{"formula": "tetragonal CrTiN2", "sg": "No. 123", "xc": "SevenNet-0 (machine-learned potential)", "remark": "without LO-TO splitting", "highest phonon wavenumber at q = 0 (without LO–TO splitting) [cm-1]": 349}
{"formula": "trigonal MoHfC", "sg": "No. 156", "xc": "GGA-PBE", "remark": "without LO-TO splitting", "highest phonon wavenumber at q = 0 (without LO–TO splitting) [cm-1]": 612}
{"formula": "trigonal NiCo2", "sg": "No. 164", "xc": "MEAM (force field)", "remark": "without LO-TO splitting", "highest phonon wavenumber at q = 0 (without LO–TO splitting) [cm-1]": 268}
{"formula": "Sb4SeTe5", "sg": "C2/m", "xc": "PET-OMat-S+D3(BJ) (machine-learned potential)", "remark": "without LO-TO splitting", "highest phonon wavenumber at q = 0 (without LO–TO splitting) [cm-1]": 173}